{"formula": "Pt3Ag2Au4", "sg": "C2/m, No. 12", "xc": "r²SCAN+rVV10", "bulk modulus K [GPa]": 191}
{"formula": "Ti2Cd2N", "sg": "P-3m1", "xc": "r2SCAN", "bulk modulus K [GPa]": 119}
{"formula": "NaCl-type radium oxide", "xc": "r2SCAN", "bulk modulus K [GPa]": 67}
{"formula": "NaCrTiO4", "sg": "Pmmn, No. 59", "xc": "r2SCAN", "bulk modulus K [GPa]": 88}
{"formula": "Ca3CdO4", "sg": "P4/mmm, No. 123", "xc": "r²SCAN+rVV10", "bulk modulus K [GPa]": 127}
{"formula": "Na3ScBr6", "sg": "P21/c, No. 14", "xc": "r²SCAN+rVV10", "bulk modulus K [GPa]": 23}
{"formula": "Ni3Sb", "sg": "Cmcm", "xc": "r2SCAN", "bulk modulus K [GPa]": 158}
{"formula": "Ba2Sr2NiFeMo2O12", "sg": "Pmmm, No. 47", "xc": "r²SCAN+U", "bulk modulus K [GPa]": 145}